Simulation summary

MoMnRhGe (F-43m) by r²SCAN => net magnetic moment 0.53 μB/atom
C14 TiCr₂ (P6₃/mmc) by r²SCAN => mean Bader basin volume (Ti) 10.4 Å³, mean Bader basin volume (Cr) 14.7 Å³
BaAg2Sn (R-3m) by r²SCAN => nearest neighbours (Ag–Sn) 2.85 Å, nearest neighbours (Ba–Ag) 3.36 Å
Hf3Zr2Sb2 (C2/m) by r²SCAN => mean Bader charge (Hf) 0.54 e, mean Bader charge (Zr) 0.87 e, mean Bader charge (Sb) -1.67 e
C₁₇H₁₅BrF₃NO₃ (P2₁) by r2SCAN+rVV10 => calculated band gap 2.89 eV
C₃H₅ClN₄O₄ (P2₁/c) by r2SCAN+rVV10 => nearest neighbours (H–N) 1.02 Å, nearest neighbours (C–H) 1.09 Å, nearest neighbours (O–N) 1.21 Å, nearest neighbours (C–N) 1.28 Å, nearest neighbours (C–C) 1.52 Å, nearest neighbours (C–Cl) 1.72 Å
Sr₂Pd₆BP (R-3m) by r²SCAN => elastic constant (C11) 147 GPa, elastic constant (C12) 80.5 GPa, elastic constant (C13) 102 GPa, elastic constant (C33) 147 GPa, elastic constant (C44) 39.4 GPa, elastic constant (C14) -13.7 GPa
Ce₄CuOS₆ (P6₃mc) by r²SCAN => net magnetic moment 0.25 μB/atom
Sr₂MgIr₄Ga₃ (P-4m2) by r²SCAN => wavelength (dip in reflectance) 420 nm, reflectance (dip in reflectance) 50 %
FeCo₄Ga₃ (R-3m) by r²SCAN => shear modulus 76.1 GPa, Young's modulus 200 GPa, Poisson ratio 0.31, density 8.92 g/cm³, hydrostatic bulk modulus 177 GPa, universal anisotropy index 2.1
Ce₃CoAlS₇ (P6₃) by r²SCAN => magnetisation 0.23 T, spin polarisation at Fermi level 87 %
KAu₄In₂ (I4/mcm) by r²SCAN => mean Bader charge (K) 0.77 e, mean Bader charge (Au) -0.56 e, mean Bader charge (In) 0.74 e
SrIr₆SiSb₃ (P-6m2) by r²SCAN => interband ε2 (0.5 eV) 41, interband ε2 (0.75 eV) 32, interband ε2 (1 eV) 22, interband ε2 (1.25 eV) 17, interband ε2 (1.5 eV) 17, interband ε2 (2 eV) 21
CuFe₂Cl₈ (C2/m) by r2SCAN+U+rVV10 shifted to the HSE06 gap => refractive index at long wavelengths 1.90, electronic permittivity 3.60, refractive index at 589 nm 1.98, birefringence at long wavelengths 0.187, birefringence at 589 nm 0.244, onset of direct absorption at 1 per μm 2.77 eV
NiMnI6 (C2/m) by r2SCAN+U+rVV10 => sizes of spin moments (with spin-orbit coupling, Ni) 1.45 μB, sizes of spin moments (with spin-orbit coupling, Mn) 4.27 μB, sizes of spin moments (with spin-orbit coupling, I) 0.12 μB, net spin moment (with spin-orbit coupling) 2.01 μB per formula unit
MnCo₂Zn (Imm2) by r²SCAN => site moments (Mn) 3.52 μB, site moments (Zn) -0.06 μB
Y₆NiS₅ (C2/m) by r²SCAN => bulk modulus 83 GPa
Ti₂Pt₂In (P4₂/mnm) by r²SCAN => states at the Fermi level 0.61 per eV per atom
La₄Pd₅Cu₂ (P2/m) by r²SCAN => elastic constant (C11) 108 GPa, elastic constant (C12) 68.1 GPa, elastic constant (C13) 66.5 GPa, elastic constant (C22) 118 GPa, elastic constant (C23) 65.0 GPa, elastic constant (C33) 125 GPa
Cs₃NaU₃Se₈ (R-3m) by r2SCAN+rVV10 => magnetisation 0.14 T
TlAuH₂Cl₈ (P-1) by r2SCAN with spin–orbit coupling => valence spin splitting 0.00 meV, valence spin splitting coefficient α 0.00 eV Å, conduction spin splitting 0.00 meV, conduction spin splitting coefficient α 0.00 eV Å
Ba₂CrPuO₆ (Fm-3m) by HSE06 => sizes of the largest moments within atomic spheres (Pu) 2.84 μB, sizes of the largest moments within atomic spheres (Cr) 2.49 μB
SnSiO3 (R-3) by r2SCAN+rVV10 => gap slope with pressure -397 meV/GPa, calculated gap slope with log volume 9.88 eV, calculated least direct gap slope with log volume 3.64 eV, hydrostatic bulk modulus 24.9 GPa
Mn(NH₂)₂F₂ (C2/m) by r2SCAN+rVV10 => electrons per atom (filled shells, Mn 3d) 4.8, band centre from the valence band top (filled shells, Mn 3d) -3.45 eV, electrons per atom (filled shells, N 2p) 4.3, band centre from the valence band top (filled shells, N 2p) -4.29 eV, electrons per atom (filled shells, H 1s) 0.4, band centre from the valence band top (filled shells, H 1s) -6.28 eV